* HfRh<sub>2</sub>Ga in No. 139, substitutional Pt on the Rh site, 1 in 16: BEEF-vdW (remark: doubtful: it includes the strain energy of another functional's geometry) substitution energy 0.1 eV
* Sn<sub>2</sub>S<sub>3</sub>Te, substitutional Sb on the S site (site 2 of 3) in a sheet, 1 in 18: TM (remark: doubtful: it includes the strain energy of another functional's geometry) substitution energy 1.8 eV
* pyrite-type ZnO<sub>2</sub>, substitutional As on the Zn site, 1 in 16: r²SCAN (remark: doubtful) substitution energy 4.4 eV
* β-SeO2 in Pmc21, Cd substituting for Se (site 1 of 2), 1 in 16: r2SCAN+D3(BJ) substitution energy 0.1 eV